First-principles data

crystal, space group, system, method, remark, WF [eV]
monoclinic PdCu4(010) surface, C2/m, 5.5-Å-thick slab, DFT-LDA, doubtful, 5.03